PET-MAD-S 1.6 (machine-learned potential) predicts that an indium atom occupying an aluminum lattice site in Cr3Si-type AlMo3 (sublattice concentration 1/8) has a substitution energy E_sub of 1.61 eV.
LDA predicts that Ru substituting for Ti in Ruddlesden-Popper Sr2TiO4 (I4/mmm) (1 in 5) (remark: doubtful: it includes the strain energy of another functional's geometry) has a substitution energy E_sub of 6.67 eV.
HSE06 gives a neutral vacant barium site (site 1 of 2) in InBa3Sb2O9 (P-3m1) (45 atoms/cell) a near-Fermi-level density of states (DOS, window half-width ≈ 0.4 eV) of 0.030 states/eV per atom.
LDA+SOC gives a (110)-oriented InRhZrMg surface (F-43m) (d_slab = 4.6 Å) a surface energy of 1.51 J m⁻².
HSE06 gives Al3Ir (P42/mnm) a theoretical energy gap between occupied and unoccupied states of 0.068 eV.
HSE06 predicts that the (100) surface of KAgF3 (Pnma) (9.2 Å film) has a theoretical band gap of 0.00 eV.
optB88-vdW predicts that an antimony atom occupying a silicon lattice site in AlCaSi (I41md) (sublattice concentration 1/10) has a near-Fermi-level density of states (DOS, window half-width ≈ 0.4 eV) of 0.325 states/eV per atom.
r2SCAN gives a (0001)-oriented elemental tantalum surface (P63/mmc) (d_slab = 5.0 Å) a near-Fermi-level density of states (DOS, window half-width ≈ 0.2 eV) of 1.536 states/eV per atom.
HSE06 gives In2Ag2GeO6 (C2/m) a volume per atom of 14.7 Å3/atom.
rVV10 predicts that an ultrathin sheet of germanium(II) telluride (P3m1) (2L) has a theoretical E_g^dir of 1.173 eV.
HISS predicts that the (001) surface of NaO3Cl (P213) (9.9 Å film) has a theoretical band gap of 7.75 eV.
r2SCAN+D3(BJ) gives a bismuth atom occupying a hafnium lattice site (next to 6 Se) in Hf2SSe3 (P3m1) (sublattice concentration 1/8) an a-axis length of 3.756 Å, a c lattice constant of 12.24 Å, a mean dopant-site bond length (CN = 6) of 2.813 Å and a volumetric strain based on volume per atom of 2.313 %.